crystal; symmetry; case; experiment; method; remark; calculated direct gap Eg,dir [eV]
tetragonal Cs₂PdHgCl₆; I4/mmm, tetragonal; (100)-oriented surface, 7.4 Å film; -; HSE06 hybrid DFT; -; 3.374
orthorhombic K₂PdS₂; Cmc2₁, orthorhombic; (010)-oriented surface, 5.7 Å film; -; HISS+SOC; -; 2.850
monoclinic MgY₂F₈; C2/m, monoclinic; (001)-oriented surface, 12.9 Å film; -; TASK; doubtful: the result may have an error that comes from the set-up or the analysis; 8.331
monoclinic Rb₂CdZn₂O₄; C2/m, monoclinic; (110)-oriented surface, 13.1 Å film; -; r2SCAN+D4; doubtful: the cells may differ in a second way, such as a distortion that only some of them made, so their differences needn't come from the stated change; 2.168
tetragonal Ag₂ZnSiO₄; I4̄, tetragonal; -; -; MS0; -; 1.036
orthorhombic Sr₂OTe; Cmcm, orthorhombic; (010)-oriented surface, 14.6 Å film; -; HSE06 hybrid DFT; -; 1.389
monoclinic Sr₂YSbO₆; P2₁/c, monoclinic; (010)-oriented surface, 11.7 Å film; -; r2SCAN meta-GGA; -; 2.797
rhombohedral RbAlSbH; R3m, rhombohedral; (112̄0)-oriented surface, 13.1 Å film; -; sX-LDA; -; 1.476
tetragonal AgCuAl₂Te₄; I4̄2m, tetragonal; (100)-oriented surface, 15.2 Å film; -; r2SCAN meta-GGA; -; 0.911
trigonal ordered Ga₀.₂₅Al₀.₇₅As₀.₂₅Sb₀.₇₅; P3m1, trigonal; -; -; HSE06 hybrid DFT; -; 0.203
orthorhombic ScCuSnS₃; Cmc2₁, orthorhombic; (110)-oriented surface, 10.8 Å film; -; HSE06 hybrid DFT; -; 2.410
tetragonal B₄CO₄; I4̄, tetragonal; (110)-oriented surface, 12.1 Å film; -; DFT-LDA; -; 4.598
InP; -; (100) film, about 14 Å thick, with N for the outermost P; -; HSE06 hybrid DFT; -; 0.798
monoclinic Cu₂ZrSSeTe; C2/m, monoclinic; (001)-oriented surface, 14.0 Å film; -; HSEsol; -; 0.964
rhombohedral Bi₂Te₃; R3m, rhombohedral; free-standing 2D crystal, 1 layer; bulk Bi2Te3 (R-3m): smallest direct gap 0.18 eV; GW (G₀W₀@r2SCAN); -; 1.927
cubic Nb₄GeSe₈; F4̄3m, cubic; (001)-oriented surface, 10.4 Å film; -; HSE06 hybrid DFT; -; 0.746